Computed values

r2SCAN ΔSCF run on am-InGaZnO₄, O atom (neighbours Zn at 1.95 Å (which has 5 O), In at 2.10 Å (6 O), In at 2.10 Å (5 O); H at 2.25 Å; 2.25 Å from the defect) at an O vacancy holding one H (charge -1; as H on metal; the missing O was bonded to 3 In and 1 Zn; nearest metals Zn at 1.6 Å, In at 1.9 Å, In at 2.4 Å, In at 2.4 Å and Ga at 3.5 Å) (remark: not checked against measurements; a learned potential made the glass; metals trap two of the electrons, and in HSE06 such forms are almost never as stable as charge +1; without the cell's charged background, about 0.2 eV higher per unit of positive charge) finished: O 1s BE shift vs. mean O BE of the defect-free film = -0.93 eV